Calculated properties

We ran AM05 on rhombohedral Ti$_{2}$NbRu$_{4}$Al (space group #166) and found that its density of states within about 0.4 eV of the Fermi energy is 0.240 states/eV per atom. When the (110) surface of HfTiGe2Si2 (space group F222) (6.6 Å film) is calculated with GGA-PBE, the density of states within about 0.2 eV of the Fermi energy is 0.473 states/eV per atom.